{"compound": "alpha-quartz SiO2", "space_group": "P3221", "system": "C on O's site next to C on Si's site, charge +1, spin 1/2, about C1 symmetry, nucleus: O with 1 C at 1.28 Å and 1 Si at 1.70 Å, 2.31 Å from the atom with the most spin", "method": "hybrid DFT (HSE06)", "isotropic ¹⁷O hyperfine coupling a [MHz]": -24.0, "axial ¹⁷O hyperfine coupling b (A∥ = a + 2b) [MHz]": -9.29, "quadrupole coupling eQVzz/h of ¹⁷O [MHz]": -8.53, "field-gradient asymmetry η": 0.68, "net spin on the atom (in its Voronoi cell) [electrons]": 0.052, "net s spin on the atom (in its PAW sphere) [electrons]": 0.003}
{"compound": "gas-phase reaction GeMe3(NMe2) → GeHMe3 + MeN=CH2", "method": "ωB97M(2)//PBE0-D3(BJ)", "remark": "not checked against measurements", "activation enthalpy at 298 K (one step) [kJ/mol]": 341.5}